Calculated properties

α-GaN, interstitial titanium (Tiᵢ), charge +3, spin 1/2, about Cs symmetry, nucleus: Ga with 4 N at 1.93 to 2.10 Å, 6.31 Å from the atom with the most spin / DD-PBE0 on HSE06 geometries / ⁶⁹Ga nuclear quadrupole coupling eQV_zz/h 35.0 MHz / Voronoi spin population of the atom 0.001 electrons